{"compound": "the third intermediate in the aqueous cleavage of the Si-N bond of Si(NHSiH3)(OH)2-NHSiH3 (a cluster model of silicon nitride) by acid hydrolysis with H3O⁺", "system": "3 further explicit waters, etchant at 1 mol/L, associative path; at this point: adduct", "method": "ωB97M-V/SMD//B3LYP-D4", "Si-N Wiberg bond order (bond to the leaving group)": 0.44, "intrinsic atomic orbital charge on the central Si [e]": 1.83, "intrinsic atomic orbital charge on the leaving N [e]": -0.93}
{"compound": "rock-salt HfN", "system": "(111) top surface, current in that plane and perpendicular to [10-1], single crystal with fully diffuse surfaces", "method": "r²SCAN + a Boltzmann size-effect model", "remark": "not checked against measurements; its bulk resistivity comes from a calculation that missed its lab check", "thin-film resistivity at 295 K (5 nm thick) [μΩ cm]": 22.3, "thin-film resistivity at 295 K (10 nm thick) [μΩ cm]": 18.6, "thin-film resistivity at 295 K (20 nm thick) [μΩ cm]": 16.8}
{"compound": "TiCl4 adsorbed on hydroxylated wurtzite ZnO(10-10), with 3.0 terminal OH, 3.0 bridging OH and 3.0 H2O per nm²", "system": "coverage 0.75 per nm², intact", "method": "r²SCAN+rVV10", "remark": "partly dissociated, with a bond stretched by over 18%; a bond of the surface opens", "net Bader charge on the adsorbate [e]": -0.46, "vacuum level shift on adsorption [eV]": 1.09}
{"compound": "bare NiSi(010), in the setting Pnma, whose b is the shortest axis", "system": "Br atom (bonded to Si; one of 3 alike) of intact adsorbed SiBr4, coverage 0.89 per nm²", "method": "r²SCAN ΔSCF on r²SCAN+rVV10 geometries", "remark": "its lab check passed, but had no case like this; the thin slab distorts; the surface is metastable, as it has a lower form; at best metastable, as a reacted form is lower; a charge-transfer final state, so the main line may lie higher", "core-level Br 3d5/2 binding energy (from the Fermi level, calibrated to one measured line) [eV]": 70.63}
{"compound": "SiO2 on (110)-oriented Si", "system": "Si dangling bond (backed by three Si, a centre of the Pb family) near the interface, 0.7 Å into the Si from interface 2, total charge 0, reaction: Si• + H2O → Si-OH + H", "method": "hybrid DFT (HSE06)", "remark": "one path at one site in one model; the bonds that change differ from those named; the released atom ends up bonded, not free; the products have a lower arrangement; not checked against measurements", "energy of the final state relative to the neutral dangling bond alone and H2O in the gas [eV]": 0.76}
{"compound": "F-substituted α-MoO3(010) (initially bare, 10.8 O replaced per nm², 2 F per replaced O)", "system": "reaction O(surface) + F2(g) → 2 F(surface) + 1/2 O2(g), 1.29 nm² cell", "method": "HSE06//r²SCAN+rVV10", "remark": "not checked against measurements; a rebuilt layer, which a real surface needn't reach; the slab may be too thin", "mean reaction energy (from zero up to this coverage) [eV]": -3.59}
{"compound": "zinc-blende Ge0.5Si0.5", "system": "S_Ge, ordered model, charge +1, 1 unpaired electron", "method": "DFT (r2SCAN)", "remark": "rough, as its electronic state depends on the k-points; its structure depends on the supercell's size", "displacement of S from the lattice site [Å]": 0.26}
{"compound": "solid Zn(Et)2", "system": "molecular crystal, space group I41md, 2 formula units per primitive cell", "method": "PBE0-D4//rev-vdW-DF2", "remark": "the same calculation in rev-vdW-DF2 missed its lab check on differences between like compounds; melting and decomposition are ignored; this method overstates metal-organics' vapor pressures, on average over tenfold", "log10 of the vapor pressure in Pa (-75 °C)": -0.5, "log10 of the vapor pressure in Pa (-25 °C)": 2.7, "log10 of the vapor pressure in Pa (25 °C)": 4.8, "sublimation temperature at a vapor pressure of 1 Torr [K]": 237}
{"compound": "O vacancy that has trapped two H in amorphous In–Ga–Zn oxide of composition In:Ga:Zn = 4:2:3", "system": "mean over sites", "method": "hybrid DFT (HSE06)", "remark": "a learned potential made the glass; not checked against measurements; in r2SCAN it would probably ionise first at some sites", "lowest single-hop barrier (charge 0, H moves among the metals) [eV]": 0.66}
{"compound": "amorphous InGaZnO4 (cooled at 270 K/ps)", "system": "O atom (bonded to 2 Ga and 1 Zn; 3.01 Å from the defect) at an O vacancy holding one H (charge -1; as H on metal; the missing O was bonded to 2 In and 1 Ga; nearest metals Zn at 1.7 Å, In at 2.0 Å, In at 2.5 Å, Zn at 3.0 Å and Ga at 3.5 Å)", "method": "DFT (r2SCAN)", "remark": "such values missed their lab check; a learned potential made the glass; it may ionize in a larger cell; metals trap two of the electrons, and in HSE06 such forms are almost never as stable as charge +1; the sign means little, as η is near 1", "quadrupole coupling C_Q of ¹⁷O [MHz]": 3.12, "field-gradient asymmetry η": 0.96}
{"compound": "oxygen-deficient Al-doped rutile TiO2 (2 Ti-site Al and 1 O vacancy in 8 f.u.)", "system": "lowest arrangement found, (101) film at +2% biaxial strain, space group P1", "method": "DFT (PBEsol)", "remark": "not checked against measurements", "strain energy relative to the stress-free cell [meV per formula unit]": 22.2, "mean in-plane stress (positive if tensile) [GPa]": 5.6}
{"compound": "amorphous oxide with a metal composition of In:Ga:Zn = 2:1:1", "system": "Ga atom (with a share of the trapped electrons; neighbours O at 1.87, 1.90 and 1.98 Å; nearest metal In at 2.75 Å; 1.54 Å from the defect) at an O vacancy (charge 0; the missing O was bonded to 1 In, 1 Ga and 1 Zn; nearest metals Ga at 1.5 Å, In at 1.7 Å, Zn at 2.0 Å, Ga at 3.1 Å and Zn at 3.5 Å)", "method": "HSE06 on r²SCAN geometries", "remark": "such values missed their lab check; a learned potential made the glass", "quadrupole coupling C_Q of ⁷¹Ga [MHz]": 20.1, "field-gradient asymmetry η": 0.55}
{"compound": "β-Si3N4(0001) surface with 6.0 NH2/nm² and 6.0 NH/nm²", "system": "reaction N-SiH2Cl* + H → N-SiHCl* + H2 (hydrogen abstraction by a radical; following N-H* + SiH2Cl2 → N-SiH2Cl* + HCl; the grafted Si is bonded to one NH of the surface), 1.50 nm² cell", "method": "ωB97M-V//r²SCAN+rVV10 with a CCSD(T) cluster correction", "remark": "not checked against measurements", "activation barrier (from the adsorbed state) [eV]": 0.13, "transition-state energy (relative to the separated reactants) [eV]": 0.14, "reverse barrier (from the adsorbed products) [eV]": 0.70, "overall barrier (largest rise from any state to a later one, desorption included) [eV]": 0.14}
{"compound": "pristine Cu(100) surface", "system": "etch step CH3F(g) → CH3 (on 2 Cu) + F (on 2 Cu) (CH3F breaking its C-F bond), 1.01 nm² cell", "method": "transition-state theory on r²SCAN+rVV10", "remark": "not checked against measurements", "log10 of the rate of crossing the barrier in s⁻¹ (from the gas at 1 Torr, per free site, 25 °C)": -9.4, "log10 of the rate of crossing the barrier in s⁻¹ (from the gas at 1 Torr, per free site, 250 °C)": -3.7, "log10 of the rate of crossing the barrier in s⁻¹ (from the gas at 1 Torr, per free site, 600 °C)": -0.4, "log10 of the rate constant of crossing the barrier in s⁻¹ (from the adsorbed state, 25 °C)": -4.5, "log10 of the rate constant of crossing the barrier in s⁻¹ (from the adsorbed state, 250 °C)": 3.0, "log10 of the rate constant of crossing the barrier in s⁻¹ (from the adsorbed state, 600 °C)": 7.1}
{"compound": "Si2N2O", "space_group": "Cmc21", "system": "B on Si's site, in its lowest form at each charge", "method": "hybrid DFT (HSE06)", "remark": "the supercell may bias an open shell's anisotropy; not checked against measurements", "lowest principal value of the elastic dipole (positive if it expands the crystal) (charge 0) [eV]": -10.1, "middle principal value of the elastic dipole (positive if it expands the crystal) (charge 0) [eV]": -7.6, "highest principal value of the elastic dipole (positive if it expands the crystal) (charge 0) [eV]": -7.2}
{"compound": "(2×2)-O/Ru(0001) (0.25 ML, hcp hollow)", "system": "surface Ru atom (bonded to H and 9 Ru, and to Al of the adsorbate; 1.2 Å below the adsorbate-free surface's top heavy atom) beside reacted AlHMe2 (split into CH4Al (on O and Ru) and CH3 (on Ru)), coverage 0.99 per nm²", "method": "r²SCAN on r²SCAN+rVV10 geometries", "remark": "other products may be lower", "Bader charge of Ru (ground state) [e]": -0.31, "Bader charge of Ru (with the core hole, counting its charge) [e]": -0.57}
{"compound": "CH3NCH2 adsorbed on Si-terminated PtSi(011) (axes b < a < c)", "method": "detailed balance with unit sticking on r²SCAN+rVV10//rev-vdW-DF2", "remark": "the same calculation in rev-vdW-DF2 missed its lab check on binding energies", "log10 of the desorption rate constant in s⁻¹ (200 °C)": -6.1, "log10 of the desorption rate constant in s⁻¹ (300 °C)": -2.0, "log10 of the desorption rate constant in s⁻¹ (400 °C)": 0.8}
{"compound": "bare C54-TiSi2(001)", "system": "surface Si atom (bonded to 2 Si and 4 Ti, and to N of the adsorbate; level with the adsorbate-free surface's top heavy atom) beside intact adsorbed pyridine, coverage 0.64 per nm²", "method": "RPBE ΔSCF on r²SCAN+rVV10 geometries", "remark": "its lab check passed, but had no case like this; the thin slab distorts; the surface is metastable, as it has a lower form", "core-level Si 2p3/2 binding energy (from the Fermi level, calibrated to one measured line) [eV]": 99.64, "core-level Si 2p3/2 binding-energy shift (relative to the substrate's own line) [eV]": 0.56}
{"compound": "cubic BN", "space_group": "F-43m", "system": "Frank partial bounding an intrinsic stacking fault, Burgers vector 1/3⟨111⟩, line along ⟨110⟩, fault plane (111), lowest core structure found, dipole array with cores 12 Å apart", "method": "DFT (r2SCAN)", "remark": "not checked against measurements; the cell has little or no gap, so it may not be converged", "smallest bond angle (at the N core) [degrees]": 98, "largest bond angle (at the N core) [degrees]": 141}
{"compound": "OH-terminated amorphous HfO2 (6.7 OH nm⁻²)", "system": "acetic acid adsorbed, 1.19 nm² cell", "method": "rev-vdW-DF2//r²SCAN+rVV10", "remark": "not checked against measurements; one patch of a glass that a learned potential made", "molecular adsorption energy (negative if bound) [eV]": -1.14}
{"compound": "intermediate of the gas-phase ligand exchange Rh(C2H4)2(acac) + Al(CH3)3 → Rh(C2H4)2(CH3) + Al(acac)(CH3)2", "system": "singlet, with both the old and the new bonds; acac: acetylacetonate", "method": "ωB97X-D3(BJ)", "entropy at 298 K and 1 bar relative to the separated reactants [J/(mol K)]": -190.4, "Rh-Al distance (additional bond between the two reactants) [Å]": 2.69, "Rh-Al Mayer bond order (additional bond between the two reactants)": 0.24, "total Hirshfeld charge on the first reactant's atoms [e]": 0.17}
{"compound": "Si(110), with one H on each top Si atom", "system": "loss peak (mostly the Si-H stretch of SiH bonded to three Si) in the infrared difference spectrum (after less before, reacting groups only, field normal to the surface, 20 cm-1 line width) of the step Si-H* + HfCl4 → Si-HfCl3* + HCl, 1.3 nm² cell", "method": "r²SCAN+rVV10", "remark": "not checked against measurements; this method's intensities are noisy on Si and Ge, and weak ones by twofold or more; the product may have lower forms", "infrared intensity lost (per cell, as that of one line of the same height) [km/mol]": 9.4}
{"compound": "dissociation of adsorbed SiH2Cl into adsorbed SiH2 and Cl on the Co/Si-terminated CoSi(100) surface", "method": "rev-vdW-DF2", "remark": "not checked against measurements", "reaction energy (each species adsorbed separately) [eV]": 0.16}
{"compound": "wurtzite AlN", "space_group": "P63mc", "system": "Ti_Al-H_i associate, in its lowest form at each charge", "method": "hybrid DFT (HSE06)", "remark": "not checked against measurements", "lowest principal value of the elastic dipole (positive if it expands the crystal) (charge 0) [eV]": 6.3, "middle principal value of the elastic dipole (positive if it expands the crystal) (charge 0) [eV]": 7.4, "highest principal value of the elastic dipole (positive if it expands the crystal) (charge 0) [eV]": 7.9}